Computed values

compound	space group	case	method	result
VPt2Si3	Pmc21	-	r2SCAN	density of states within about 0.4 eV of the Fermi energy 0.294 states/eV per atom
ScSbSe₂Te	R3m	uniaxially strained by +2.25% along [1-100]	r²SCAN+rVV10	calculated E_g (direct) 0.786 eV